{"compound": "Ga₃AlP₂Sb₂", "space_group": "Cmm2", "method": "DFT (PBEsol)", "remark": "without LO-TO splitting", "top zone-centre optical mode [cm^-1]": 388}
{"compound": "ilmenite-type MnGeO₃", "method": "DFT (PBEsol)", "enthalpy of formation [eV per atom]": -1.59}
{"compound": "LiMoOsAl", "space_group": "F-43m", "system": "+1.2% biaxial strain in the (001) plane", "method": "r2SCAN meta-GGA", "calculated bandgap [eV]": 0.00}
{"compound": "diamond (C)", "system": "+3% shear deformation between [110] and [001]", "method": "r2SCAN meta-GGA", "total energy per atom referenced to zero strain [meV atom⁻¹]": 9.310, "shear stress [GPa]": 17.57}
{"compound": "beryllium mercury zinc sulfide (BeHgZnS₃)", "space_group": "P3m1", "method": "DFT-LDA", "cell volume per atom [Å³ per atom]": 18.7}
{"compound": "aluminum tantalum oxide (AlTaO₄)", "space_group": "C2/c", "method": "DFT (PBEsol)", "static relative permittivity": 33.8}
{"compound": "intermetallic Ti₂Zn", "space_group": "P6₃/mmc", "method": "HISS", "remark": "doubtful: a missing or small moment may come from starting with too little spin, or none", "density of states N(E) averaged over approximately EF ± 0.2 eV [states/eV per atom]": 1.130}
{"compound": "Zn₂Hg₄Se₅Te", "space_group": "P3m1", "method": "HSE06 hybrid DFT", "calculated bandgap [eV]": 0.00}